Simulation summary

Compound & Case & Functional & Remark & Stable charge with the Fermi level at the VBM of amorphous InGaZnO4 [e] & Stable charge with the Fermi level at the CBM of amorphous InGaZnO4 [e] \\
\hline
model 2 of the a-SiO₂/a-InGaZnO₄ interface with a nearby O vacancy and added S & 1.3 angstroms inside the InGaZnO₄ (amorphous) from interface 2 & HISS & one site in one model; shallow levels aren't counted; includes a wider rearrangement of the stack; its depth differs with its charge & 4 & 0.00 \\